triclinic CaGe2O5, Ge-site Rh (site 1 of 3), 1/8 substitution
functional: GGA-PBEsol
remark: doubtful: two programs disagree under PBEsol
substitution energy E_sub: 3.3 eV